Simulation summary

orthorhombic AlCo6Fe5(011) (Immm, No. 71), top layer half a plane of Fe, then Co and Al and, on the other side, top layer half a plane of Fe, then Co, Fe and Co by DFT (r2SCAN) => γ_avg 2.92 J m⁻², mean tensile surface stress averaged over in-plane directions 2.8 N/m
hexagonal Co6Si2B(0001) (P-62m, No. 189), top layer Co3B, then Co3Si2 and, on the other side, top layer Co3Si2, then Co3B by DFT (r2SCAN) => γ_avg 2.52 J m⁻², mean tensile surface stress averaged over in-plane directions 2.5 N/m